DFT results

HSE06 hybrid DFT run on YLu2TaO7 (space group Cmcm, #63), (001)-plane biaxial strain: +2.25% finished: theoretical smallest direct gap = 4.997 eV, energy relative to the unstrained cell = 12.17 meV/atom, mean in-plane stress, positive in tension = 6.387 GPa
GGA-PBEsol run on Co2AgNi5 (space group P2, #3), (001)-plane biaxial strain: +1.5% finished: volume = 11 Å³/atom